First-principles data

Task: estimate the GGA-PBEsol result for the (010) surface of MnP-type CrP (space group Pnma) (9.1 Å film) (remark: doubtful).
Answer: work function 4.57 eV

Task: estimate the PET-OMAD-S (machine-learned potential) result for the (1 0 0) AgCu2Sn2 surface (space group C2/m) (thickness t = 3.9 Å).
Answer: surface energy 0.76 J/m²

Q: What does r²SCAN give for Sn substituting for As (site 2 of 2) in NbMoAs2 (space group P-3m1) (1 in 16)?
A: The substitution energy is 1.56 eV.

Task: estimate the DFT-LDA result for a (0001)-cut slab of RuIr (approximately 9 Å in thickness, {0001}-oriented with respect to the parent hexagonal axes).
Answer: density of states within about 0.2 eV of the Fermi level 0.915 states/eV per atom

Q: What does GGA-PBEsol give for the (0001) surface plane of Ag (silver) (space group R-3m) (thickness t = 21.0 Å)?
A: The density of states within about 0.2 eV of the Fermi level is 0.301 states/eV per atom.

Q: What does AM05 give for In3GaAl2N6 (space group P1)?
A: The calculated widest gap near the Fermi level is 1.008 eV and the calculated gap between filled and empty levels is 1.008 eV.

Task: estimate the HSE result for TaNbSe8I (space group I422) (remark: doubtful: it includes the strain energy of another functional's geometry).
Answer: energy of mixing from Ta2Se8I and Nb2Se8I in the I422 structure 0.174 meV/atom

Task: estimate the GGA-PBE result for the (0 1 0) InGaAlP3 surface (space group Cm) (thickness t = 7.9 Å).
Answer: ionization energy 5.48 eV

Task: estimate the DFT-LDA result for ZrTa2C3 (space group I4/mmm).
Answer: density of states within about 0.2 eV of the Fermi level 0.297 states/eV per atom

Task: estimate the GGA-PBEsol result for CoAg (space group P-6m2).
Answer: bulk modulus 156 GPa

Q: What does PBE+D3(BJ) give for Sb2InGaSe4Te2 (space group Cm) (remark: doubtful)?
A: The density of states within about 0.4 eV of the Fermi level is 0.268 states/eV per atom.

Q: What does r²SCAN give for the (1 0 0) surface plane of HfSiO4 (hafnium silicate) (space group Pmn21) (thickness t = 8.9 Å)?
A: The ionization energy is 5.99 eV.